Calculated properties

According to r2SCAN meta-GGA, Bi₄Sn₃Sr₃ (P2₁/m) (spin polarization neglected) has a density of 6.64 g/cm3, an atomisation energy per atom of 2.98 eV/atom and a total DOS at the Fermi energy of 0.154 per eV per atom.
At the r2SCAN+rVV10 level, As₂Ti₅ (P4/mmm) shows a density of 5.53 g/cm3, a signed distance to the hull of all other phases (positive above) of 289 meV/atom, an atomisation energy per atom of 4.94 eV/atom and a total DOS at the Fermi energy of 0.66 per eV per atom.
According to r2SCAN meta-GGA, GaLi₂Mn (F-43m) has a density of 3.85 g/cm3, an atomisation energy per atom of 2.52 eV/atom and a total DOS at the Fermi energy of 0.166 per eV per atom.
According to r2SCAN+rVV10, AuNiTe (C2/m) (spin polarization neglected) has a density of 11.78 g/cm3, an atomisation energy per atom of 3.85 eV/atom and a total DOS at the Fermi energy of 0.48 per eV per atom.
At the r2SCAN meta-GGA level, O₅PtY₂ (Pnma) shows a density of 6.88 g/cm3, a signed distance to the hull of all other phases (positive above) of 226 meV/atom and an atomisation energy per atom of 6.04 eV/atom.
According to r2SCAN+rVV10, Ag₄NiTe₄ (P-1) has a density of 8.06 g/cm3, a signed distance to the hull of all other phases (positive above) of 39 meV/atom, an atomisation energy per atom of 3.16 eV/atom and a total DOS at the Fermi energy of 0.23 per eV per atom.
According to r2SCAN meta-GGA, Ge₃Rh₃Ta (Pmc2₁) (spin polarization neglected) has a density of 10.86 g/cm3, an atomisation energy per atom of 5.58 eV/atom and a total DOS at the Fermi energy of 0.485 per eV per atom.
At the r2SCAN+U+rVV10 level, BiNi₂O₆Ti (Pnma) shows a density of 7.09 g/cm3 and a signed distance to the hull of all other phases (positive above) of 56 meV/atom.
According to r2SCAN meta-GGA, GaMgO₄Y (Pnma) has a density of 4.68 g/cm3 and an atomisation energy per atom of 5.86 eV/atom.
At the r2SCAN meta-GGA level, AuMg (I4₁/amd) shows a density of 10.50 g/cm3, a signed distance to the hull of all other phases (positive above) of 80 meV/atom, an atomisation energy per atom of 3.10 eV/atom and a total DOS at the Fermi energy of 0.27 per eV per atom.
According to r2SCAN+rVV10, IrV2O7 (Pnna) has a density of 6.60 g/cm3, a signed distance to the hull of all other phases (positive above) of 68 meV/atom and an atomisation energy per atom of 5.72 eV/atom.
At the r2SCAN+D4 level, orthorhombic dibismuth triselenide shows a density of 7.18 g/cm3 and a signed distance to the hull of all other phases (positive above) of 8 meV/atom. In the lab, Bi2Se3 (tetradymite, R-3m) shows a density of 7.51 g/cm³.
At the r2SCAN meta-GGA level, Ca3La2N4 (P-1) shows a density of 4.32 g/cm3, a signed distance to the hull of all other phases (positive above) of 39 meV/atom and an atomisation energy per atom of 4.87 eV/atom.
At the r2SCAN meta-GGA level, Au₃Ni₂Y (Imm2) shows a density of 13.36 g/cm3, a signed distance to the hull of all other phases (positive above) of 67 meV/atom, an atomisation energy per atom of 4.39 eV/atom and a total DOS at the Fermi energy of 0.37 per eV per atom.
At the r2SCAN+rVV10 level, Y2TaS5 (P-3) shows a density of 4.61 g/cm3, a signed distance to the hull of all other phases (positive above) of 59 meV/atom, an atomisation energy per atom of 5.96 eV/atom and a total DOS at the Fermi energy of 0.22 per eV per atom.
According to r2SCAN meta-GGA, Li₈LuScTe₁₃Ti₄ (P3m1) has a density of 5.26 g/cm3, a signed distance to the hull of all other phases (positive above) of 50 meV/atom, an atomisation energy per atom of 3.65 eV/atom and a total DOS at the Fermi energy of 0.24 per eV per atom.
According to r2SCAN+rVV10, Sn3GeTe4 (Cm) has a density of 6.32 g/cm3, a signed distance to the hull of all other phases (positive above) of 13 meV/atom and an atomisation energy per atom of 3.28 eV/atom.
According to r2SCAN meta-GGA, YGaMoO6 (P-31c) has a density of 5.34 g/cm3, a signed distance to the hull of all other phases (positive above) of 98 meV/atom and an atomisation energy per atom of 5.87 eV/atom.
At the r2SCAN+U level, F₆NiPd₂ (P2₁/c) shows a density of 6.05 g/cm3 and a signed distance to the hull of all other phases (positive above) of 25 meV/atom.
At the r2SCAN meta-GGA level, Sn₂VW (P2/c) shows a density of 8.50 g/cm3, a signed distance to the hull of all other phases (positive above) of 67 meV/atom, an atomisation energy per atom of 4.80 eV/atom and a total DOS at the Fermi energy of 0.32 per eV per atom.
At the r2SCAN meta-GGA level, CoMgMo (Pc) shows a density of 6.09 g/cm3, a signed distance to the hull of all other phases (positive above) of 61 meV/atom, an atomisation energy per atom of 3.96 eV/atom and a total DOS at the Fermi energy of 0.57 per eV per atom.
According to r2SCAN meta-GGA, MoN₅Sc₃ (R-3m) has a density of 4.41 g/cm3, a signed distance to the hull of all other phases (positive above) of 111 meV/atom and an atomisation energy per atom of 6.12 eV/atom.
According to r2SCAN+U, Fe₃MnO₁₂Sc₄ (P31m) has a density of 4.45 g/cm3 and a signed distance to the hull of all other phases (positive above) of 18 meV/atom.
At the r2SCAN meta-GGA level, GeNi₂Zr (P6₃/mmc) shows a density of 8.19 g/cm3, a signed distance to the hull of all other phases (positive above) of 32 meV/atom, an atomisation energy per atom of 5.34 eV/atom and a total DOS at the Fermi energy of 0.63 per eV per atom.